First-principles data

WSeTe in Pm, #6; PBEsol; DOS within ~0.4 eV of EF 0.287 states/eV per atom
Zr3Ta5C8 in R-3m, +1.6% uniaxial strain along [0001]; PBE; DOS within ~0.4 eV of EF 0.282 states/eV per atom
TiRuO4 in P-421m, #113, (100)-plane biaxial strain: +0.5%; LDA; DOS within ~0.4 eV of EF 0.483 states/eV per atom; energy difference ΔE with respect to the unstrained lattice 0.309 meV/atom; mean in-plane stress σ∥ (positive = tensile) 0.887 GPa
spinel CoFe2O4; r²SCAN (remark: doubtful); DOS within ~0.4 eV of EF 0.402 states/eV per atom
Ag6Cu6Sn3Sb in Pmm2, #25, (001)-plane biaxial strain: -1.5%; LDA (remark: doubtful); DOS within ~0.4 eV of EF 0.257 states/eV per atom
Ga3B3N5As in P3m1, #156; rev-vdW-DF2; DOS within ~0.4 eV of EF 0.108 states/eV per atom
Al4HfNbC5 in R3m, #160, using the Al4HfZrC5 cell parameters; revTPSS; DOS within ~0.4 eV of EF 0.205 states/eV per atom
MgAg2 in Cmcm, #63; PBEsol; DOS within ~0.4 eV of EF 0.313 states/eV per atom; E − E(Fd-3m) -86.94 meV/atom
FeCuMn4O8 in F-43m, #216; PBEsol (remark: not the ground state); DOS within ~0.4 eV of EF 0.565 states/eV per atom; spin polarisation of the electronic states near the Fermi level -93.41 %; maximum local spin moment 3.311 μB
Rh5Ga2As in Pbam, #55; PBEsol; DOS within ~0.4 eV of EF 0.542 states/eV per atom
Ag5CuSn2 in P21/m, #11, ε_[001] = -1.2%, uniaxial; PBEsol; DOS within ~0.4 eV of EF 0.253 states/eV per atom; energy difference ΔE with respect to the unstrained lattice 0.587 meV/atom; uniaxial stress (tension positive) -0.965 GPa
ordered W0.5Mo0.5S2 in Pm, #6, (001)-plane biaxial strain: +2.4%; PBE+D3(BJ); DOS within ~0.4 eV of EF 0.313 states/eV per atom; energy difference ΔE with respect to the unstrained lattice 11.91 meV/atom; mean in-plane stress σ∥ (positive = tensile) 4.470 GPa
Ag2GeO3 in Pmmn, #59; PBE+rVV10L (remark: doubtful); DOS within ~0.4 eV of EF 0.112 states/eV per atom
NaMnVF6 in P42nm, #102, (001)-plane biaxial strain: +1%; PBEsol; DOS within ~0.4 eV of EF 0.460 states/eV per atom; spin polarisation of the electronic states near the Fermi level 100 %; maximum local spin moment 4.421 μB; energy difference ΔE with respect to the unstrained lattice 0.607 meV/atom; mean in-plane stress σ∥ (positive = tensile) 1.055 GPa
HfVO4 in P21/c, #14; r²SCAN; DOS within ~0.4 eV of EF 0.257 states/eV per atom; spin polarisation of the electronic states near the Fermi level 99.62 %; maximum local spin moment 0.828 μB
WReS4 in P-3m1, #164; PBE+D3(BJ) (remark: doubtful); DOS within ~0.4 eV of EF 0.449 states/eV per atom
Ti5S8 in C2/m, +2.4% biaxial strain in the (001) plane, other dimensions held; r²SCAN; DOS within ~0.4 eV of EF 0.586 states/eV per atom; energy difference ΔE with respect to the unstrained lattice 10.09 meV/atom; mean in-plane stress σ∥ (positive = tensile) 3.814 GPa
Ru2Ni2Cu3Al7 in P4mm; PBE; DOS within ~0.4 eV of EF 0.301 states/eV per atom
MoCoSiGe in Pmm2, #25, using the MoRuSiGe cell parameters; PBE; DOS within ~0.4 eV of EF 0.791 states/eV per atom; spin polarisation of the electronic states near the Fermi level -3.21 %; maximum local spin moment 0.383 μB
Al3B5N8 in P3m1, #156, under an applied pressure of 3 GPa; rVV10; DOS within ~0.4 eV of EF 0.176 states/eV per atom
Ta3Mo2CrN6 in C2/m, #12; PBEsol; DOS within ~0.4 eV of EF 0.391 states/eV per atom
CuS2 in Pa-3, #205, initial structure: P21; PBE+D3(BJ); DOS within ~0.4 eV of EF 0.472 states/eV per atom; E − E(Pnnm) -1.88 meV/atom
WVS3Te in Pmn21, #31; optB88-vdW (remark: doubtful); DOS within ~0.4 eV of EF 0.483 states/eV per atom
Mo4GaTe8 in F-43m, #216, (001)-plane biaxial strain: -1%; PBE (remark: doubtful: the average over energy may be far from the value at the Fermi level itself, and can even change the other way); DOS within ~0.4 eV of EF 0.388 states/eV per atom; spin polarisation of the electronic states near the Fermi level -23.87 %